DFT results

Formula & System & Functional & Remark & Result \\
\hline
reaction Mo(C6H6)* → Mo(cyclo[CCHCHCHCHCH])* + H* on Mo/Si-terminated tetragonal MoSi2(110) & - & harmonic transition-state theory on rev-vdW-DF2 & this method missed its lab check on barriers & 200 °C forward rate constant, log10(k/s⁻¹) 2.9; 300 °C forward rate constant, log10(k/s⁻¹) 4.5; 400 °C forward rate constant, log10(k/s⁻¹) 5.7; common logarithm of the rate constant of the back reaction in s⁻¹ per site, at 300 °C and unit coverages 8.0 \\
reaction EtCpH* → (EtCp)* + H* on Al-terminated Ni2Al3(10-11) & EtCpH: 1-ethylcyclopentadiene & harmonic transition-state theory on optB88-vdW//rev-vdW-DF2 & the same calculation in rev-vdW-DF2 missed its lab check on barriers & 200 °C forward rate constant, log10(k/s⁻¹) 8.9; 300 °C forward rate constant, log10(k/s⁻¹) 9.7; 400 °C forward rate constant, log10(k/s⁻¹) 10.3; common logarithm of the rate constant of the back reaction in s⁻¹ per site, at 300 °C and unit coverages 5.4; log10 of the reaction probability per gas-surface collision at 300 °C 0.0 \\
the reaction Ta(CH3OH)(CH3O)3(NH)* → Ta(CH3O)3(NH)* + CH3OH* on N-terminated ε-TaN(10-11) & - & harmonic transition-state theory on r²SCAN+rVV10//rev-vdW-DF2 & the same calculation in rev-vdW-DF2 missed its lab check on barriers & 200 °C forward rate constant, log10(k/s⁻¹) 9.2; 300 °C forward rate constant, log10(k/s⁻¹) 9.9; 400 °C forward rate constant, log10(k/s⁻¹) 10.4; common logarithm of the rate constant of the back reaction in s⁻¹ per site, at 300 °C and unit coverages 0.9 \\
surface Ni(PF$_3$)$_4$ splitting into Ni(PF$_3$)$_3$ and PF$_3$, all adsorbed, on Ni/Si-terminated NiSi(111) precovered with 3.9 CH$_3$ per nm² & surface cell area 1.54 nm² & harmonic transition-state theory on RPBE//rev-vdW-DF2 & the barrier may be too high, as the path starts above the reactants' lowest state; may be too fast, as any rise to the separated fragments isn't counted; the reactant is unbound in this method, so this means little & 200 °C forward rate constant, log10(k/s⁻¹) -15.3; 300 °C forward rate constant, log10(k/s⁻¹) -10.6; 400 °C forward rate constant, log10(k/s⁻¹) -7.3 \\
reaction TiCp(NH)Cl3* + H* → TiCp(NH)Cl2* + HCl* on N/Ti-terminated TiN(100) & - & harmonic transition-state theory on rev-vdW-DF2 & this method missed its lab check on barriers; a reactant or product has no intact minimum & log10 of the forward rate constant in site⁻¹ s⁻¹ at 200 °C and unit coverages -5.0; log10 of the forward rate constant in site⁻¹ s⁻¹ at 300 °C and unit coverages -1.8; log10 of the forward rate constant in site⁻¹ s⁻¹ at 400 °C and unit coverages 0.4 \\
the reaction Al(Me-amd)I2* → Al(Me-amd)I* + I* on Al/Cu-terminated η2-CuAl(001) (axes b < c < a) & Me-amd: N,N'-dimethylacetamidinate & harmonic transition-state theory on rev-vdW-DF2 & this method missed its lab check on barriers & 200 °C forward rate constant, log10(k/s⁻¹) 10.8; 300 °C forward rate constant, log10(k/s⁻¹) 11.0; 400 °C forward rate constant, log10(k/s⁻¹) 11.2; common logarithm of the rate constant of the back reaction in s⁻¹ per site, at 300 °C and unit coverages 9.0; log10 of the reaction probability per gas-surface collision at 300 °C 0.0 \\
the reaction Ir(MeCp)(cod)* → Ir(cyclo[C(CH2)CHCHCHCH])(cod)* + H* on Ir(211) & cod: 1,5-cyclooctadiene & harmonic transition-state theory on optB88-vdW//rev-vdW-DF2 & the same calculation in rev-vdW-DF2 missed its lab check on barriers; an adsorbate's ring lies on the surface, and has nearly left its metal & 200 °C forward rate constant, log10(k/s⁻¹) 7.0; 300 °C forward rate constant, log10(k/s⁻¹) 8.0; 400 °C forward rate constant, log10(k/s⁻¹) 8.8; common logarithm of the rate constant of the back reaction in s⁻¹ per site, at 300 °C and unit coverages -0.2 \\
reaction ScCp2Cl* → ScCp2* + Cl* on Al/Sc-terminated Al3Sc(111) precovered with 6.9 Cl per nm² & surface cell area 2.03 nm² & harmonic transition-state theory on r²SCAN+rVV10//rev-vdW-DF2 & the same calculation in rev-vdW-DF2 missed its lab check on clean surfaces' barriers; an adsorbed state may be short-lived; the barrier may be too high, as the path starts above the reactants' lowest state; may be too fast, as any rise to the separated fragments isn't counted & 200 °C forward rate constant, log10(k/s⁻¹) 3.6; 300 °C forward rate constant, log10(k/s⁻¹) 5.0; 400 °C forward rate constant, log10(k/s⁻¹) 5.9 \\